Calculated properties

Calculations on AgBeN (silver beryllium nitride) (No. 14) with vdW-DF2 yield a hole effective mass (harmonic mean over directions) of 0.746 m_e.